Computed values

Task: estimate the r2SCAN+rVV10 result for the 121Sb Mössbauer spectrum of Tl2USb2S6 [P-1].
Answer: isomer shift against InSb (Sb) -5.94 mm/s, quadrupole coupling (Sb) 8.01 mm/s, field gradient Vzz (Sb) -18.3 ×10²¹ V/m² and field gradient's asymmetry (Sb) 0.17

Task: estimate the r2SCAN+rVV10 result for the 121Sb Mössbauer spectrum of La4Sb3 [I-43d].
Answer: isomer shift against InSb (Sb) 1.28 mm/s, quadrupole coupling (Sb) -2.92 mm/s, field gradient Vzz (Sb) 6.67 ×10²¹ V/m² and field gradient's asymmetry (Sb) 0.00